Task: estimate the HSE result for Ag₇Ir (space group #225).
Answer: calculated band gap 0.00 eV

Task: estimate the LDA result for As₃Cu₂PY₂Zn₂ (space group #8).
Answer: calculated band gap 0.00 eV